{"formula": "complexation equilibrium [Co(H2O)6]²⁺ + C9H6NO⁻ ⇌ [Co(C9H6NO)(H2O)4]⁺ + 2 H2O in water", "case": "ligand, in any protonation state: 8-hydroxyquinolinate", "xc": "ωB97M-V/C-PCM//B3LYP-D4 with no outer waters", "remark": "the same calculation in ωB97M-V/SMD missed its lab check", "log10 of the stability constant at 25 °C": 21.3}